First-principles data

ZrRhNiGa [F-43m] by MACE-MPA-0 (machine-learned potential) → elastic constant C11 163.2 GPa, elastic constant C12 164.4 GPa, elastic constant C44 33.66 GPa
TaWV2Ge2 [P4mm] by PBEsol (remark: doubtful: the cell is unstable against strain in DFT) → elastic constant C11 200.3 GPa, elastic constant C12 281.6 GPa, elastic constant C13 158.3 GPa, elastic constant C33 371.1 GPa, elastic constant C44 70.91 GPa
Sc3Co [P6_3/mmc] by PET-OMat-S (machine-learned potential) (remark: doubtful: the cell is unstable against strain in DFT) → elastic constant C11 70.44 GPa, elastic constant C12 65.05 GPa, elastic constant C13 68.55 GPa, elastic constant C33 101.9 GPa, elastic constant C44 -45.35 GPa
NaIn2ClBr2 [I4/mmm] by PET-MAD-S 1.6 (machine-learned potential) (remark: doubtful: the cell is unstable against strain in DFT) → elastic constant C11 26.03 GPa, elastic constant C12 17.87 GPa, elastic constant C13 7.06 GPa, elastic constant C33 20.55 GPa, elastic constant C44 -4.66 GPa
ScNb4Cu [P4/mmm] by PET-MAD-S 1.6 (machine-learned potential) (remark: doubtful: the cell is unstable against strain in DFT) → elastic constant C11 184.2 GPa, elastic constant C12 99.20 GPa, elastic constant C13 87.34 GPa, elastic constant C33 202.6 GPa, elastic constant C44 3.76 GPa
Au2InPd2Sb [P-4m2] by PET-OMAD-S (machine-learned potential) → elastic constant C11 109.3 GPa, elastic constant C12 129.9 GPa, elastic constant C13 95.88 GPa, elastic constant C33 152.3 GPa, elastic constant C44 32.26 GPa
RhCu2Al [F-43m] by PET-OMat-S (machine-learned potential) → elastic constant C11 155.1 GPa, elastic constant C12 164.7 GPa, elastic constant C44 95.49 GPa
VSn3 [I4/mmm] by PBEsol (remark: doubtful: the cell is unstable against strain in DFT) → elastic constant C11 60.16 GPa, elastic constant C12 77.65 GPa, elastic constant C13 58.11 GPa, elastic constant C33 90.09 GPa, elastic constant C44 15.89 GPa
BeCd6SeTe6 [R3m] by PBEsol (remark: doubtful: the cell is unstable against strain in DFT) → elastic constant C11 -16.72 GPa, elastic constant C12 110.7 GPa, elastic constant C13 30.99 GPa, elastic constant C33 78.80 GPa, elastic constant C44 10.17 GPa
dititanium nitride [R-3m] by HISS (remark: doubtful: the cell is unstable against strain in DFT) → elastic constant C11 373.8 GPa, elastic constant C12 126.0 GPa, elastic constant C13 98.41 GPa, elastic constant C33 374.4 GPa, elastic constant C44 -27.86 GPa
IrPtAl2 [Fm-3m] by MACE-MPA-0 (machine-learned potential) (remark: doubtful: the cell is unstable against strain in DFT) → elastic constant C11 175.1 GPa, elastic constant C12 241.0 GPa, elastic constant C44 86.89 GPa
YZrNb2Ge2 [P4mm] by PET-MAD-S 1.6 (machine-learned potential) → elastic constant C11 131.2 GPa, elastic constant C12 134.8 GPa, elastic constant C13 59.88 GPa, elastic constant C33 189.1 GPa, elastic constant C44 69.95 GPa
WVN [P3m1] by MACE-MPA-0 (machine-learned potential) → elastic constant C11 254.3 GPa, elastic constant C12 131.1 GPa, elastic constant C13 172.7 GPa, elastic constant C33 261.4 GPa, elastic constant C44 -3.53 GPa
RbLiHgTe [F-43m] by PBEsol (remark: doubtful: the cell is unstable against strain in DFT) → elastic constant C11 34.64 GPa, elastic constant C12 13.03 GPa, elastic constant C44 -30.49 GPa
Zr2AuZn [I4/mmm] by PET-OMat-S (machine-learned potential) → elastic constant C11 136.3 GPa, elastic constant C12 75.03 GPa, elastic constant C13 97.27 GPa, elastic constant C33 173.4 GPa, elastic constant C44 58.54 GPa
Ba2IrCu [R3m] by PET-OMAD-S (machine-learned potential) → elastic constant C11 58.83 GPa, elastic constant C12 29.34 GPa, elastic constant C13 -0.04 GPa, elastic constant C33 0.00 GPa, elastic constant C44 -0.02 GPa